Calculated properties

When B on Si's site next to interstitial Ni in diamond cubic Si (space group Fd-3m) (charge 0, spin 1/2, about Cs symmetry, nucleus: Si with 4 Si at 2.36 to 2.40 Å and 1 Ni at 2.77 Å, 2.77 Å from the atom with the most spin) is calculated with r²SCAN on HSE06 geometries (remark: another electronic state than HSE06's; the isotropic part lacks core polarization), the isotropic ²⁹Si hyperfine coupling a is -2.74 MHz and the axial ²⁹Si hyperfine coupling b (A∥ = a + 2b) is -1.87 MHz.
When interstitial O near the interface of amorphous Al2O3 on amorphous InGaZn4O7 (0.1 Å into the amorphous Al2O3 from interface 1, bonded to 2 O at charge +2, bonded to 2 Al + 3 Zn at charge -2) is calculated with r2SCAN (remark: one site in one model; one charge is only metastable; the glass itself may hold the carrier; not converged with the cell's size; the same calculation in HSE06 missed its lab check), the transition level above valence band of amorphous InGaZn4O7 (+2/0) is -0.21 eV.
We ran transition-state theory on RPBE with r²SCAN+rVV10's prefactor on a single Mn adatom on bare CoSi2(111), ending in a Si-Co-Si trilayer (remark: the same calculation in r2SCAN+rVV10 missed its lab check on barriers) and found that its rate per path of hopping in the easiest direction (25 °C) is 2.5e-08 s⁻¹, its rate per path of hopping in the easiest direction (100 °C) is 0.00033 s⁻¹, its rate per path of hopping in the easiest direction (250 °C) is 16 s⁻¹ and its rate per path of hopping in the easiest direction (400 °C) is 6600 s⁻¹.
We ran r²SCAN on HSE06 geometries on a La–vacancy defect pair (LaZr–VO) in monoclinic O₂Zr (charge +2, spin 1/2, on the O site with 3 Zr at a mean 2.09 Å, about C1 symmetry, nucleus: Zr with 7 O at 2.04 to 2.62 Å, 2.62 Å from the atom with the most spin) (remark: the isotropic part is numerically unsure by about 3 MHz; the isotropic part lacks core polarization; in a test radical the isotropic part was over 25% off the all-electron value) and found that its isotropic ⁹¹Zr hyperfine coupling a is 2.50 MHz.
We ran PBEsol on r²SCAN geometries on vacancy-assisted Au migration in cubic RhAl intermetallic (space group Pm3̄m) (Rh-site species + V_Rh pair, chemical-potential range cut off by elemental precipitation or spontaneous vacancies, stability against other compounds not imposed) (remark: the same calculation in r2SCAN missed its lab check; an upper bound; diffusion in real samples may be far faster) and found that its activation energy of diffusion with equilibrium vacancies (Rh-rich) is 5.14 eV and its activation energy of diffusion with equilibrium vacancies (Al-rich) is 3.20 eV.
When cyclo[CH₂CH₂CH₂CH₂CH₂]* → cyclo[CH₂CH₂CH₂CH₂CH]* + H* on Rh(100) is calculated with harmonic transition-state theory on RPBE//rev-vdW-DF2 (remark: the reactant is unbound in this method, so this means little), the log10 of the forward rate constant in s⁻¹ (200 °C) is 6.5, the log10 of the forward rate constant in s⁻¹ (300 °C) is 7.6 and the log10 of the forward rate constant in s⁻¹ (400 °C) is 8.4.
When the aqueous cleavage of the Si-Si bond of SiHF-Si on an edge of a ten-atom cage cut from silicon and capped with H, as on a (100) face (a cluster model of silicon) by F⁻ with NH4⁺ (3 further explicit waters, etchant at 1 mol/L, its parts already together, associative path) is calculated with ωB97M-V/C-PCM//B3LYP-D4 (remark: this method missed its lab check; in ωB97M-V/SMD it lies below a neighboring minimum, so is no barrier from that side), the Gibbs energy of the third transition state relative to the separated reactants (Si-O forms, 25 °C) is 48.8 kJ/mol.
We ran LC-ωPBE-D3(BJ)/SMD//B3LYP-D4 with no outer waters and a literature proton hydration energy on [Pb(C₂H₄NO₂)(H₂O)₃]⁺ = [Pb(C₂H₄NO₂)(OH)(H₂O)] + H₂O + H⁺ (aqueous) (ligand, in any protonation state: glycinate) (remark: the same calculation in ωB97M-V/SMD missed its lab check; the method's mean absolute error on like measurements is 4.1 log units) and found that its pKa at 25 °C is 8.3.
We ran HSE06 on r²SCAN geometries on an In atom (bonded to 6 O at 2.04 to 2.54 Å) in amorphous In-Ga-Zn-O (In:Ga:Zn = 3:2:1) (defect-free, melt-quenched sample 3) (remark: such values missed their lab check, which had only other elements; a learned potential made the glass) and found that its quadrupole coupling C_Q of ¹¹⁵In is -185 MHz.
When the P21/c monoclinic phase of Hf₀.₅Zr₀.₅O₂ with La dopants at 12.5% of cation sites and charge-neutralizing O vacancies at 3.12% of sites (epitaxially strained to the (001) plane of the polar phase at +2% biaxial strain, in its own lowest-energy orientation, single Hf₁₄Zr₁₄La₄O₆₂ SQS) is calculated with r2SCAN (remark: not checked against measurements), the calculated band gap (counting any defect levels) is 4.11 eV.
We ran r²SCAN with HSE06 band edges on a Li-on-In substitution (LiIn) in cubic indium aluminum phosphide (InAl₃P₄) (space group P4̄3m) (ordered phase of the alloy, optimal growth conditions for incorporation, chemical potentials of -1.19 eV (Li) and -0.64 eV (In) relative to their elemental references) (remark: the defect may not keep this charge in a larger cell; not checked against measurements) and found that its formation energy with Fermi level at valence band top (charge +2) is 3.50 eV.
When a vacancy–vacancy defect pair (VO–VO) in α-quartz O₂Si (total magnetic moment 0 μB for q = +2 and 1 μB for q = +1) is calculated with r2SCAN (remark: one charge is never the lowest (negative U); an unsure charge correction; this method missed its lab check), the transition level above valence band (+2/+1) is 2.66 eV and the transition level below conduction band (+2/+1) is 3.95 eV.
We ran HSE06 on an extra hydrogen atom in an interstitial position near the boundary between Al₂O₃ (amorphous) and In₂O₃(001) (bixbyite) (2.6 Å into the bixbyite In2O3 from interface 2, bonded to 1 O at charge +1, bonded to 1 Al + 1 In at charge -1) (remark: one site in one model; its depth differs with its charge) and found that its net spin moment (charge state -1) is 0.00 μB, its length of the H atom's shortest bond, to Al (charge state -1) is 1.791 Å and its intrinsic atomic orbital (IAO) charge of the H atom (charge state -1) is -0.23 e.
We ran r²SCAN+rVV10//rev-vdW-DF2 on the reaction HCHO* → HCO* + H* on Si-terminated HfSi(210) (axes b < c < a) (remark: not checked against measurements) and found that its reaction energy (each species adsorbed separately) is 0.25 eV.
We ran r²SCAN+rVV10 on the reaction N-Zr(NEtMe)3* + NH3 + NH3 → N-Zr(NH2)(NEtMe)2* + HNEtMe + NH3 (co-reactant's ligand exchange; following N-H* + Zr(NEtMe)4 → N-Zr(NEtMe)3* + HNEtMe; the grafted Zr is bonded to one NH and one NH2 of the surface) on β-Si3N4(0001) with 6.0 NH2 and 6.0 NH per nm² (1.50 nm² cell) (remark: not checked against measurements; includes a rearrangement of the surface) and found that its co-adsorption energy of both molecules before reaction (negative if bound) is -1.04 eV.
We ran PBEsol ΔSCF on HSE06 geometries on a Si atom (bonded to 3 C at 1.87 to 1.88 Å and 1 Si at 2.17 Å; bonded to the added Si; 1.9 Å into the 4H-SiC from the interface) at Si on C's site (charge 0; 3.7 Å into the 4H-SiC from the interface) in a stack of SiO₂/4H-SiC(112̄0) (remark: atoms' shifts narrowly missed their lab check; one small model of the interface; the frozen core made Si's shifts 12% too large in test molecules) and found that its core-level Si 2p binding-energy shift (relative to the same atom without the defect) is -0.64 eV, its initial-state part of the Si 2p shift (relative to the same atom without the defect) is -0.47 eV and its final-state (screening) part of the Si 2p shift (relative to the same atom without the defect) is -0.17 eV.
When a N–H defect pair (N_O–Hᵢ) in theta-Al₂O₃ (charge +1, spin 1/2, on the O site with 3 Al at a mean 1.79 Å, about C1 symmetry, nucleus: O with 3 Al at 1.75 to 1.89 Å, 2.6 Å from the atom with the most spin) is calculated with r²SCAN on HSE06 geometries (remark: this charge is never the stable one), the quadrupole coupling eQVzz/h of ¹⁷O is 2.93 MHz and the net spin on the atom (in its Voronoi cell) is 0.062 electrons.
When Mo-doped rutile GeO₂ (P42/mnm) with 6.25% of the Ge sites substituted (2.2×10²¹ cm⁻³) (periodically doped with neutral impurities, r2SCAN cell parameters from before doping, excluding SOC) is calculated with LAK on r²SCAN geometries (remark: not checked against measurements), the calculated mean energy of the second-lowest majority-spin impurity band in the gap (above the valence band edge) is 1.97 eV, the calculated bottom of the second-lowest majority-spin impurity band in the gap (above the valence band edge) is 1.90 eV, the calculated top of the second-lowest majority-spin impurity band in the gap (above the valence band edge) is 2.04 eV, the filling of the second-lowest majority-spin impurity band in the gap is 100 %, the share on Mo of the second-lowest majority-spin impurity band in the gap is 70 % and the share on Mo's neighbors of the second-lowest majority-spin impurity band in the gap is 22 %.
When an As-on-N substitution (AsN) in w-AlN (total magnetic moment 1 μB for q = +1 and 0 μB for q = 0) is calculated with r2SCAN (remark: such energies were too low in their lab check), the vertical emission energy if radiative (electron capture at charge +1) is 3.37 eV, the vertical photoionization energy (electron release from charge 0) is 4.77 eV, the vertical emission energy if radiative (hole capture at charge 0) is 0.13 eV and the vertical photoionization energy (hole release from charge +1) is 1.54 eV.
We ran collision-limit rate theory on PBE0-D3(BJ)//ωB97X-D3(BJ) on the exchange reaction WH₃(O)F(g) + AlH₃(g) → WH₄(O)(g) + AlH₂F(g) (remark: not checked against measurements; no saddle was found, and the real rate may be far lower; the pair may be trapped as a complex) and found that its log10 of an upper bound on the rate constant in cm³ molecule⁻¹ s⁻¹ (100 °C, high-pressure limit) is -10.3, its log10 of an upper bound on the rate constant in cm³ molecule⁻¹ s⁻¹ (200 °C, high-pressure limit) is -9.9, its log10 of an upper bound on the rate constant in cm³ molecule⁻¹ s⁻¹ (300 °C, high-pressure limit) is -9.7 and its log10 of an upper bound on the rate constant in cm³ molecule⁻¹ s⁻¹ (400 °C, high-pressure limit) is -9.6.
We ran LAK on r²SCAN geometries on an H atom (of a hydroxyl; nearest O at 0.968 and 2.25 Å; its O has Ga at 1.88 Å (which has 5 O), In at 2.59 Å (6 O)) at interstitial H (charge +1; as a hydroxyl; nearest metals Ga at 2.4 Å, Zn at 2.6 Å, In at 3.0 Å, Ga at 3.1 Å and Zn at 3.3 Å) in amorphous In-Ga-Zn-O (In:Ga:Zn = 1:3:2) (remark: such values missed their lab check, which had only other elements; a learned potential made the glass) and found that its quadrupole coupling C_Q of ²H is 0.294 MHz and its field-gradient asymmetry η is 0.09.
When the gas-phase reaction Hf(CH3O)(MeCp)2(CH3) + SiH3OSiOSiH3 → Hf(Si(CH3)(OSiH3)2)(CH3O)(MeCp)2 (second reactant: a molecular model of a twofold Si, which is a silylene; surface modeled: silica) is calculated with PW6B95-D3(BJ)//ωB97X-D3(BJ) (remark: not checked against measurements), the reaction enthalpy at 298 K is -185.4 kJ/mol.
We ran r2SCAN on a free-standing (001) nanofilm (thickness 3.66 nm) of tetragonal Al₃Zr intermetallic (space group I4/mmm) (D0₂₃ structure, 25 atomic layers, Al-terminated on both faces with the cut 2.14 Å above the next Al/Zr layer, 300 K, current along [010], projected onto atomic spheres) and found that its share of the ballistic conductance (layer 7 from the top, Al) is 1.8 %, its share of the ballistic conductance (layer 8 from the top, Al) is 1.0 %, its share of the ballistic conductance (layer 9 from the top, Zr) is 8.0 %, its share of the ballistic conductance (layer 10 from the top, Al) is 1.8 %, its share of the ballistic conductance (layer 11 from the top, Zr) is 8.0 % and its share of the ballistic conductance (layer 12 from the top, Al) is 1.0 %.
We ran HSE06 ΔSCF on r²SCAN+rVV10 geometries on a C atom (bonded to O and 2 C, and to O of the surface) of intact adsorbed hexafluoroacetylacetone (enol) on clean (010) surface of β-Ga₂O₃ (coverage 0.73 × 10¹⁴ cm⁻²) (remark: its lab check passed, but had no case like this; the surface is metastable, as it has a lower form; at best metastable, as a reacted form is lower; a bond of the surface opens) and found that its core-level C 1s binding energy (from the vacuum level of the adsorbate-free surface, calibrated to one measured line) is 294.72 eV.